We ran RPBE on tetragonal YRu2Si2(001) surface (I4/mmm) and found that its DFT-RPBE adsorption energy E_ads of H is -0.12 eV.